DFT results

According to r2SCAN+rVV10, the reaction O-SiMe3* + Ti(OiPr)4 → O-Ti(OiPr)3* + SiMe3(OiPr) (inhibitor's displacement; following O-H* + SiMe3(NMe2) → O-SiMe3* + HNMe2; the grafted Si is bonded to one O of the surface) on SiO2(101) surface (α-cristobalite) bearing 4.9 OH/nm² as single silanols (1.63 nm² slab cell) has a zero-point energy correction to the activation energy from the adsorbed state of -0.04 eV, a ZPE correction to the apparent activation barrier, measured from the separated reactants of -0.05 eV, a zero-point energy correction to the adsorption energy before reaction of -0.01 eV and a change in zero-point energy from the separated reactants to the separated products of 0.00 eV.